First-principles data

Within r2SCAN, near-interface V_Si in a SiO2/Si0.75Ge0.25(001) stack (Si0.75Ge0.25 strained to Si) (3.5 Å deep in Si0.75Ge0.25 from interface 1, site coordinated by 1 Ge and 3 Si) (remark: one site in one model; a nearby site is lower; a lower state of another sort isn't counted; includes a wider rearrangement of the stack; not converged with the cell's size; the same calculation in HSE06 missed its lab check) is found to have a transition level above valence band of Si0.75Ge0.25 (0/-1) of 0.24 eV and a transition level above valence band of Si0.75Ge0.25 (-1/-2) of 0.55 eV. Within HSE06, Fe on Si's site near the interface of pseudomorphic Si0.75Ge0.25 on Si(001) (2.1 Å from interface 1 on the Si0.75Ge0.25 side, site with 4 Si neighbors) (remark: one site in one model; one charge is only metastable) is found to have a transition level above valence band of Si0.75Ge0.25 (+1/0) of -0.11 eV, a transition level below conduction band of Si0.75Ge0.25 (+1/0) of 1.03 eV, a transition level above valence band of Si (+1/0) of 0.15 eV and a transition level below conduction band of Si (+1/0) of 0.98 eV.